Calculated properties

Formula & Symmetry & System & Method & Remark & ⁹¹Zr dipolar hyperfine term T (A∥ = a_iso + 2T) [MHz] \\
\hline
monoclinic ZrO2 & P21/c & Se on O's site, charge +1, spin 1/2, on the O site with 3 Zr at a mean 2.09 Å, about C1 symmetry, nucleus: Zr with 6 O at 2.05 to 2.28 Å and 1 Se at 2.54 Å, 2.54 Å from the atom with the most spin & DD-PBE0 on HSE06 geometries & this charge is never the stable one; the isotropic part lacks core polarization & -4.89 \\
ordered Hf0.5Zr0.5O2 & Pc & nearest-neighbor W_Hf–V_O pair, polar orthorhombic phase, Hf and Zr in alternate (001) planes, charge -1, spin 1/2, on the O site with 1 Hf and 2 Zr at a mean 2.11 Å, about C1 symmetry, nucleus: Zr with 7 O at 2.03 to 2.32 Å, 3.44 Å from the atom with the most spin & r²SCAN on HSE06 geometries & hardly checked against measurements for such a metal; this charge is never the stable one; the ground state is unsure; the isotropic part lacks core polarization; in a test radical the isotropic part was over 25% off the all-electron value & 0.38 \\